Computed values

finite-field PBEsol predicts that those unreacted O-H bonds that were held in place (4 per cell) around the step O-H* + SiPh(OMe)3 → O-SiPh(OMe)2* + MeOH on amorphous SiO2 with a surface OH density of 4.1 nm⁻² (1.5 nm² surface cell) (remark: not checked against measurements; one small patch, and a learned potential made the glass; each bond is taken as a local mode) has a summed infrared intensity of their stretches (before the step, field normal to the surface) of 33 km/mol.
finite-field PBEsol predicts that those unreacted O-H bonds that were held in place (19 per cell) around the step O-H* + SiH3(NSi2H6) → O-SiH3* + disilazane on hydroxylated α-Al2O3(0001) slab bearing 15.3 bridging OH per square nanometer of surface (1.4 nm² surface cell) (remark: not checked against measurements; each bond is taken as a local mode) has a summed infrared intensity of their stretches (before the step, field normal to the surface) of 107 km/mol.
finite-field PBEsol predicts that those unreacted N-H bonds that were held in place (11 per cell) around the step N-H* + Hf(NEtMe)4 → N-Hf(NEtMe)3* + HNEtMe on (NH2 + H)/AlN(10-10) at full coverage (one NH2 atop each surface Al, one H atop each surface N) (0.9 nm² surface cell) (remark: not checked against measurements; the product may have lower forms; each bond is taken as a local mode) has a summed infrared intensity of their stretches (after the step, field normal to the surface) of 122 km/mol.
finite-field PBEsol gives those unreacted O-H bonds that were held in place (4 per cell) around the step O-H* + ZnEt2 → O-ZnEt* + C2H6 on hydroxylated monoclinic HfO2(-111), with 2.3 terminal OH and 2.3 bridging OH per nm² (1.3 nm² cell) (remark: not checked against measurements; the product may have lower forms; each bond is taken as a local mode) a summed infrared intensity of their stretches (after the step, field normal to the surface) of 81 km/mol.